## antipolar Pbca phase of Hf0.5Zr0.5O2 with Lu substituted on 6.25% of the cation sites and 1.56% of the O sites vacant for charge compensation, coherent with the (001) plane of the polar phase at 0% biaxial strain, in its own most stable orientation, one SQS supercell (Hf15Zr15Lu2O63)
r²SCAN+rVV10 results
mean Bader charge on Lu atoms: 2.21 e
mean Bader charge on Hf atoms: 2.73 e
mean Bader charge on Zr atoms: 2.69 e
mean Bader charge on O atoms: -1.36 e